Computed values

We ran r2SCAN with HSE06 band edges on an Ag interstitial (Ag_i) in Ag3NSeO3 (R3c) (Δμ from equilibrium with the host's decomposition products) and found that its energy of formation for net charge +1 with the electron chemical potential at the VBM is 0.07 eV.
We ran r2SCAN+rVV10 on Ba5Sb3 (P6_3/mcm) and found that its m*_DOS (electrons) is 1.2 mₑ, its Nc at 300 K is 3.4e+19 per cm³, its energy distance to the next-lowest conduction band with the same spin orientation is 0.00 eV, its hole eff. mass is 2.6 mₑ, its hole DOS effective mass is 4.7 mₑ and its valence-band effective DOS at 300 K is 2.5e+20 per cm³.